{"compound": "a single Ru adatom on Cu(110) under 1.5% of biaxial tension", "method": "transition-state theory on RPBE with r2SCAN+rVV10's prefactor", "remark": "not checked against measurements; the adatom is metastable, as it's lower once it enters or rearranges the surface", "surface-diffusion hop rate per path, lowest-barrier direction, 25 °C [s⁻¹]": 620000, "surface-diffusion hop rate per path, lowest-barrier direction, 100 °C [s⁻¹]": 1.3e+07, "surface-diffusion hop rate per path, lowest-barrier direction, 250 °C [s⁻¹]": 4.3e+08, "surface-diffusion hop rate per path, lowest-barrier direction, 400 °C [s⁻¹]": 2.9e+09}